Simulation summary

4H-carborundum, Be atom occupying a Si lattice site (Be(Si)), 4H polytype, charge 0, spin 1, on the hexagonal site of Si, about Cs symmetry, nucleus: Si with 4 C at 1.87 to 1.90 Å, 1.87 Å from the atom with the most spin, mean of 2 alike, the higher in isotropic coupling's size of 2 such / PBEsol on HSE06 geometries (remark: the isotropic part lacks core polarization) / ²⁹Si isotropic hyperfine coupling constant 7.02 MHz / anisotropic ²⁹Si hyperfine constant b (A∥ = a + 2b) -0.73 MHz